Q: What does r²SCAN give for CsCP (space group R3m)?
A: The direction-averaged hole mass m_h (harmonic mean) is 1.914 m₀ and the highest zone-center phonon frequency of the computed cell is 1236 cm⁻¹.